hexagonal GaN, point defect Nb_Ga, orientation-averaged, 1E20 defects/cm3, defect charge +1 e, 1 unpaired e⁻, free-carrier scattering not included by r2SCAN + T-matrix and Boltzmann transport (remark: this method missed its lab check on dopants that give free carriers; the defect's scattering is probably a little low; leaves out scattering by the defect's spin or reorientation) -> κL (300 K, defect IFC perturbation only) 109 W m-1 K-1
c-BN:Mg (F-43m) with Mg_B on 1.56% of B sites, 1.3×10²¹ cm⁻³, periodic dopants in charge state q = 0, undoped lattice parameters from r2SCAN, w/o SOC by TASK on r2SCAN geometries (remark: not checked against measurements; its carriers are neither clearly free nor bound; the valence band edge is ill-defined) -> calculated average energy above Ev of the dopant-induced gap band in the minority-spin channel 0.14 eV, calculated low-energy edge of the spin-minority impurity band (IB) in the forbidden gap, measured from the VB top 0.04 eV, calculated upper limit of the minority-spin band of impurity gap states above the valence-band maximum (VBM) 0.26 eV, percentage occupancy of the spin-down (minority) impurity band in the gap 52 %, percentage magnesium character of the dopant-induced in-gap band in the minority spin channel 4 %, fraction of the minority-spin in-gap impurity band localized on the nearest neighbors of Mg 37 %
bare Cu(100) slab, Si atom (in Cl3Si; bonded to 3 Cl, and to Cu of the surface) of reacted SiCl4 (split into Cl3Si (on Cu) and Cl (on Cu)), 0.99 nm⁻² coverage by PBEsol ΔSCF on r2SCAN+rVV10 geometries (remark: not checked against measurements; other products may be lower) -> XPS chemical shift of Si 2p3/2 vs. Si bonded to 4 Cl in SiCl4(g) (adsorbate-free surface work function added) -3.80 eV
surface reaction SiHCl3* → SiHCl2* + Cl* on the (110) face of CsCl-type RuSi with mixed Ru–Si termination and 16.5 preadsorbed Ru per nm², 0.97 nm² of surface per periodic cell by harmonic transition-state theory on rev-vdW-DF2 (remark: this method missed its lab check on clean surfaces' barriers; the surface itself rearranges; the program warned about an electronic state; an adsorbed state may be short-lived; the saddle is mainly another motion than the bond's breaking; further bonds break past the saddle) -> log₁₀(k_−1/s⁻¹), reverse step, per site with θ = 1 for each reacting adsorbate, T = 300 °C -10.7
3C-SiC in F-43m, #216, B_Si-Al_Si pair, 3C polytype, charge state -1, S = 1/2, approximately Cs symmetry by r2SCAN on HSE06 geometries -> N↑ − N↓ summed over all Al atoms 0.06 electrons, N↑ − N↓ summed over all B atoms 0.00 electrons, N↑ − N↓ summed over all C atoms 0.91 electrons, N↑ − N↓ summed over all Si atoms 0.03 electrons
a free-standing (001) film of 6 cation layers cut from θ (C2/m) Al2O3, indexed on a 11.8 × 2.9 × 5.6 Å cell, 2×1 cell, with 1 × (3 O replaced by 2 N) on each face per 34 Å² cell by LDA on r2SCAN+rVV10 geometries (remark: not checked against measurements) -> ΔE per 3 O → 2 N substitution (vs. bare film, NH3 in, H2O out, negative if favorable) 5.303 eV
Ge-I, F_i-Bi_Ge pair, at the measured lattice, charge 0, atom: F with 4 Ge at 1.94 to 2.51 Å, part of the defect by r2SCAN ΔSCF (remark: such values missed their lab check, which had only other elements; one k-point can split like atoms by about 0.3 eV) -> F 1s BE shift referenced to the F_i defect with charge -1 1.33 eV, initial-state term of ΔEB(F 1s) (reference: interstitial F, defect charge -1) 1.19 eV, final-state relaxation contribution to the F 1s BE shift (reference: F interstitial at charge -1) 0.14 eV
reaction Ru(CH2CHCHCH2)(PhEt)* + O* → Ru(CH2CHCHCH2)* + cyclo[C(CH2CH3)(O)CHCHCHCHCH]* on Ru(0001), PhEt: ethylbenzene by harmonic transition-state theory on RPBE//rev-vdW-DF2 (remark: a bond is so stretched that an adsorbate may be little more than its pieces; the saddle is only one stage's, and another may be higher; a lower path, on which other bonds change too, may exist; the barrier may be far too high, as the path may not begin at the reactant's lowest pose; the path may not begin at the reactant's pose; DFT didn't follow the whole path) -> common logarithm of the rate constant of the forward reaction in s⁻¹ per site, at 200 °C and unit coverages -8.9, common logarithm of the rate constant of the forward reaction in s⁻¹ per site, at 300 °C and unit coverages -5.2, common logarithm of the rate constant of the forward reaction in s⁻¹ per site, at 400 °C and unit coverages -2.6
amorphous In-Ga-Zn oxide (In:Ga:Zn = 1:2:1), O atom (bonded to 3 In and 1 Zn at 1.96 to 2.39 Å), defect-free, quenched sample 8 by DFT-r2SCAN (remark: such values missed their lab check; a learned potential made the glass; the sign means little, as η is near 1) -> NQCC C_Q for ¹⁷O -2.21 MHz, quadrupolar asymmetry parameter ηQ 0.93
Ga–N bond cleavage in Ga(OH)2(H2O)-NHGa(OH)2(H2O) (a cluster model of GaN) by NH3 in aqueous solution, 3 additional explicit water molecules, 1 M etchant, pathway in which the metal first binds the incoming group by ωB97M-V/SMD//B3LYP-D4 (remark: this method missed its lab check; includes the metal's uptake of water; the metal may hold too few waters; forms with a further bridge, which can be much lower, were left out) -> Gibbs free energy of the intermediate (bond intact, new non-water ligand on the metal) relative to the separated reactants at 25 °C -20.2 kJ/mol
Sb6 cluster adsorbed on monolayer MoSe2, lowest-energy structure lying parallel to the surface by r2SCAN+rVV10 (remark: the flat form isn't level) -> min. d(Sb–Sb), intracluster 2.66 angstrom, min. distance to a surface selenium atom 3.34 angstrom, cluster net charge from Bader analysis 0.16 e, Hirshfeld net spin population N↑ − N↓ of the cluster 0.0 Bohr magnetons, binding energy of the cluster to the surface, relative to the free cluster in the same frozen geometry (positive if bound) 1.13 eV
m-HfO2, point defect Ir_Hf, charge 0, spin 1/2, about C1 symmetry, nucleus: O with 1 Ir at 2.13 Å and 3 Hf at 2.17 to 2.32 Å, 2.13 Å from the atom with the most spin by DFT-HSE06 -> oxygen-17 hyperfine interaction tensor eigenvalue closest to zero -2.09 MHz, intermediate-magnitude principal value of the ¹⁷O hyperfine tensor -3.23 MHz, oxygen-17 hyperfine interaction tensor eigenvalue farthest from zero -12.9 MHz, core-polarization contribution to the ¹⁷O isotropic hyperfine coupling constant 1.54 MHz
amorphous-phase In2O3, H atom (of a hydroxyl; nearest O at 0.986 and 1.88 Å; its O has In at 2.23 Å (which has 6 O), In at 2.38 Å (5 O), In at 2.59 Å (5 O)) at interstitial H (charge -1; as a hydroxyl; nearest metals In at 2.5 Å, In at 2.6 Å, In at 2.8 Å, In at 2.9 Å and In at 3.0 Å) by LAK on r2SCAN geometries (remark: such values missed their lab check, which had only other elements; a learned potential made the glass; it may ionize in a larger cell; metals trap two of the electrons, and in HSE06 such forms are almost never as stable as charge +1; includes a lasting rearrangement of the glass) -> ²H C_Q 0.231 MHz, quadrupolar asymmetry parameter ηQ 0.07
rock salt AlN with Mg on 8.33% of the cation sites and V on 4.17% of the cation sites, stress-free, one quasi-random Al42Mg4V2N48 cell by r2SCAN+rVV10 -> average Bader charge per Al atom 2.54 e, average Bader charge per V atom 2.06 e, average Bader charge per Mg atom 1.71 e, average Bader charge per N atom -2.45 e
reactant complex of the gas-phase oxidative addition Ir(EtCp)(CO) + CH3CH2I → Ir(C2H5)(EtCp)I(CO), spin triplet by PBE0-D3(BJ)//ωB97X-D3(BJ) (remark: not checked against measurements; strong spin-orbit coupling is left out) -> enthalpy relative to the separated reactants at 298 K -19.9 kJ/mol
amorphous Ni50Ta50 with one added La atom, initial guess: largest voids, structure relaxed, mean across sites by DFT-r2SCAN (remark: this method missed its lab check; a learned potential made the glass; single hops understate the barrier to diffusion) -> smallest single-jump activation barrier 1.77 eV
α-cristobalite SiO2 (101) with silanol number αOH = 4.9 nm⁻² (single silanols), Cl atom (in Cl3V; bonded to V; accepting an H bond from O; one of 2 alike) of the adsorbed product of the step O-H* + VCl4 → O-VCl3* + HCl, 0.61 nm⁻² coverage by HSE06 ΔSCF on r2SCAN+rVV10 geometries (remark: not checked against measurements; the product may have lower forms) -> Cl 2p3/2 binding energy shift relative to Cl bonded to H in gas-phase HCl -2.72 eV
reactant complex of the gas-phase ligand exchange Hf(N(CH3)2)4 + Zn(C2H5)2 → Hf(N(CH3)2)3(C2H5) + Zn(N(CH3)2)(C2H5), multiplicity: singlet by PBE0-D3(BJ)//ωB97X-D3(BJ) (remark: not checked against measurements) -> enthalpy relative to the separated reactants at 298 K -37.2 kJ/mol
polar orthorhombic (Pca21) Hf0.5Zr0.5O2 with Y on 12.5% of the cation sites and Mo on 6.25% of the cation sites, stress-free, one quasi-random Hf13Zr13Y4Mo2O64 cell by DFT (LDA) (remark: not checked against measurements) -> unit-cell parameter a 5.226 angstrom, b 5.028 angstrom, lattice constant c 5.043 angstrom
extra H atom placed interstitially in amorphous In-Ga-Sn-Zn oxide with In:Ga:Sn:Zn = 2:1:1:2 by DFT-HSE06 (remark: a learned potential made the glass; not checked against measurements; the RPA puts such levels lower in energy; some of its traps are shallow in r2SCAN, and may ionise in a larger cell) -> transition energy E(+1/-1), standard deviation over sites 0.22 eV, standard deviation over sites of the transition level ε(+1/-1), including any exothermic hop at each charge 0.23 eV
sphalerite-structure GaN:(Li,Ta) with 4.17 at.% Li and 4.17 at.% Ta relative to all cations, 0 GPa, Ga44Li2Ta2N48 quasirandom supercell, single configuration by r2SCAN+rVV10 -> volume per cation 22.89 Å^3
the reaction SiH2Cl2* → SiHCl2* + H* on Si-terminated PtSi(011) (axes b < a < c) precovered with 17.7 Pt per nm², 1.58 nm² cell by RPBE//rev-vdW-DF2 (remark: an adsorbed state may be short-lived) -> activation energy of the reverse reaction from the separately adsorbed products 1.28 eV
the reaction Al(CH3CH(CH2)CH3)(Cp)* → Al(Cp)* + CH3CH(CH2)CH3* on Al-terminated D023-ZrAl3(110) by optB88-vdW//rev-vdW-DF2 (remark: the same calculation in rev-vdW-DF2 missed its lab check; no saddle, as the path falls straight to the products) -> barrier along the proposed path, relative to the adsorbed reactant 0.07 eV
HfZrO4 in Pc, Al on Hf's site next to La on Hf's site, polar orthorhombic phase, Hf and Zr in alternate (001) planes, charge -1, spin 1/2, about C1 symmetry, nucleus: Hf with 7 O at 2.08 to 2.20 Å, 3.55 Å from the atom with the most spin by PBEsol on HSE06 geometries (remark: this charge is never the stable one) -> Voronoi atomic spin population ρ 0.000 electrons